DFT results

Formula & Case & Method & Remark & Result \\
\hline
the reaction cyclo[CH2CH2CHCHCH2CHCHCH]* + O* → cyclo[CH2CHCHCHCH2CHCHCH]* + OH* on Rh(111) & - & rev-vdW-DF2 & a lower path, on which other bonds change too, may exist & stretched C-H bond length in the TS geometry (bond breaking) 1.40 Å; H-O bond length in the transition state (forming bond) 1.43 Å; magnitude of the TS imaginary frequency with the slab atoms held fixed 1421 cm-1; net atomic Bader charges summed over the adsorbate in the transition state -0.78 e; ZPE correction to the forward barrier -0.15 eV \\
reaction Mo((CH3)3CN)2(N(CH3)2)2* → Mo(CH3C(CH2)(CH3)N)((CH3)3CN)(N(CH3)2)2* + H* on Mo(110) precovered with 14.3 Zn per nm² & 1.75 nm² cell & rev-vdW-DF2 & - & stretched C-H bond length in the TS geometry (bond breaking) 1.74 Å; magnitude of the TS imaginary frequency with the slab atoms held fixed 1097 cm-1; net atomic Bader charges summed over the adsorbate in the transition state -0.66 e; ZPE correction to the forward barrier -0.24 eV \\
conversion of adsorbed CHC(CH)O and adsorbed oxygen into adsorbed CHC(C)O and adsorbed OH on Ru(10$\bar{1}$5) & - & rev-vdW-DF2 & - & stretched C-H bond length in the TS geometry (bond breaking) 1.40 Å; H-O bond length in the transition state (forming bond) 1.22 Å; magnitude of the TS imaginary frequency with the slab atoms held fixed 1465 cm-1; net atomic Bader charges summed over the adsorbate in the transition state -1.69 e; ZPE correction to the forward barrier -0.14 eV \\
the reaction CH3C* → CH2C* + H* on Si-terminated MnP-type RhSi(011) (axes b < a < c) & - & rev-vdW-DF2 & - & stretched C-H bond length in the TS geometry (bond breaking) 1.53 Å; magnitude of the TS imaginary frequency with the slab atoms held fixed 885 cm-1; net atomic Bader charges summed over the adsorbate in the transition state -0.91 e; ZPE correction to the forward barrier -0.14 eV \\
loss of one H atom from adsorbed CH$_{3}$C(CH)CH$_{3}$ to the surface, forming CH$_{3}$C(C)CH$_{3}$* and H*, on Al-terminated Al$_{3}$Ti(110) & - & rev-vdW-DF2 & - & stretched C-H bond length in the TS geometry (bond breaking) 1.66 Å; magnitude of the TS imaginary frequency with the slab atoms held fixed 724 cm-1; net atomic Bader charges summed over the adsorbate in the transition state -2.00 e; ZPE correction to the forward barrier -0.16 eV \\
CH$_{3}$OH* dissociation to CH$_{2}$OH* + H* at the (211) surface of iridium & - & rev-vdW-DF2 & - & stretched C-H bond length in the TS geometry (bond breaking) 1.39 Å; magnitude of the TS imaginary frequency with the slab atoms held fixed 735 cm-1; net atomic Bader charges summed over the adsorbate in the transition state 0.08 e; ZPE correction to the forward barrier -0.14 eV \\
conversion of adsorbed CH$_{3}$CH(CH$_{3}$)N and adsorbed oxygen into adsorbed CH$_{3}$C(CH$_{3}$)N and adsorbed OH on Cu(111) & - & rev-vdW-DF2 & - & stretched C-H bond length in the TS geometry (bond breaking) 1.29 Å; H-O bond length in the transition state (forming bond) 1.38 Å; magnitude of the TS imaginary frequency with the slab atoms held fixed 1370 cm-1; net atomic Bader charges summed over the adsorbate in the transition state -1.35 e; ZPE correction to the forward barrier -0.17 eV \\
the reaction (Cp)* → cyclo[CCHCHCHCH]* + H* on Si-terminated CoSi2(111) precovered with 16.1 Si per nm² & 1.12 nm² cell & rev-vdW-DF2 & the barrier may be too high, as the path starts above the reactants' lowest state & stretched C-H bond length in the TS geometry (bond breaking) 1.42 Å; magnitude of the TS imaginary frequency with the slab atoms held fixed 956 cm-1; net atomic Bader charges summed over the adsorbate in the transition state -1.11 e; ZPE correction to the forward barrier -0.20 eV \\
loss of one H atom from adsorbed C$_{2}$H$_{5}$ to the surface, forming CH$_{3}$CH* and H*, on Si-terminated Mo$_{3}$Si(110) & - & rev-vdW-DF2 & - & stretched C-H bond length in the TS geometry (bond breaking) 1.78 Å; magnitude of the TS imaginary frequency with the slab atoms held fixed 826 cm-1; net atomic Bader charges summed over the adsorbate in the transition state -0.96 e; ZPE correction to the forward barrier -0.16 eV \\
cyclo[C(CCH)CCHCHCH]_ads → cyclo[C(CC)CCHCHCH]_ads + H_ads at the Al/Co-terminated CoAl(110) surface & - & rev-vdW-DF2 & - & stretched C-H bond length in the TS geometry (bond breaking) 1.56 Å; magnitude of the TS imaginary frequency with the slab atoms held fixed 842 cm-1; net atomic Bader charges summed over the adsorbate in the transition state -1.83 e; ZPE correction to the forward barrier -0.15 eV \\
the reaction cyclo[CH2CH2CH2CHCHCH]* → chd* + H* on Si-terminated C54-TiSi2(111) & chd: 1,3-cyclohexadiene & rev-vdW-DF2 & - & stretched C-H bond length in the TS geometry (bond breaking) 1.77 Å; magnitude of the TS imaginary frequency with the slab atoms held fixed 624 cm-1; net atomic Bader charges summed over the adsorbate in the transition state -0.66 e; ZPE correction to the forward barrier -0.19 eV \\
dissociation step *cyclo[CH$_{2}$CH$_{2}$CHCHCH] → *CpH + *H on the (110) surface of IrAl (Al/Ir-terminated) & - & rev-vdW-DF2 & - & stretched C-H bond length in the TS geometry (bond breaking) 1.48 Å; magnitude of the TS imaginary frequency with the slab atoms held fixed 555 cm-1; net atomic Bader charges summed over the adsorbate in the transition state -0.11 e; ZPE correction to the forward barrier -0.17 eV \\